* gaseous BCl2(NMe2), name: dichloro(dimethylamino)borane: CCSD(T)//ωB97X-D3(BJ) (remark: not checked against measurements; the ion is at best metastable) vertical photodetachment energy of the anion 0.64 eV
* reaction CrO2(OH)(g) + e⁻ → CrO(OH)⁺(g) + O(g) + 2e⁻: ωB97M-V//ωB97X-D3(BJ) (remark: not checked against measurements; unsure, as CCSD(T) disagrees; the double hybrid and the other functionals disagree) thermochemical threshold at 0 K 13.12 eV